PBE run on ordered Hf₀.₇₅Ti₀.₂₅Si₂ (C222), +3% (001) biaxial strain finished: a = 8.801 Å, lattice parameter b = 9.103 Å, unit-cell edge length c = 4.945 Å, crystallographic density Dx = 6.773 g/cm3, mean distance to the closest neighbouring atom = 2.659 Å, shortest Hf–X distance (X in the first shell) = 2.712 Å